First-principles data

| Formula | Symmetry | Case | Functional | Remark | Result |
|---|---|---|---|---|---|
| Be2CdZnS4 | P3m1 | - | PBEsol | without LO-TO splitting | ω_max(Γ) 604 cm-1 |
| rhombohedral GaAl3P2Sb2 | R3m, rhombohedral | - | B3PW91 | - | calculated lowest direct bandgap 0.918 eV |
| tetragonal BeCN2 | I-4m2, tetragonal | - | PBEsol | - | bulk elastic modulus 123 GPa |
| trigonal TaV2SiC4 | P3m1, trigonal | - | mBEEF | - | near-Fermi-level density of states (DOS, window half-width ≈ 0.2 eV) 0.563 states/eV per atom |
| InGa3N3As | Cm | +3% biaxial strain in the (010) plane | r2SCAN | without LO-TO splitting | ω_max(Γ) 567 cm-1 |
| RbZnP | P63/mmc | - | PBEsol | - | lowest optical phonon frequency at Γ (imaginary shown as negative) 55.69 cm-1 |
| trigonal Ta3MoSi2C2 | P3m1, trigonal | - | MACE-MPA-0 (machine-learned potential) | - | elastic tensor component C44 152.1 GPa; ν (Hill average) 0.285; polycrystalline longitudinal sound velocity 5.795 km/s; shear sound speed (polycrystalline) 3.178 km/s; Debye temperature from elastic constants 444.5 K |
| ilmenite-type magnesium metagermanate | - | +1% uniaxial deformation along [0001], cell otherwise fixed | PET-OMat-S (machine-learned potential) | - | E_strain 0.854 meV/atom; uniaxial stress (+ tensile, − compressive) 2.686 GPa |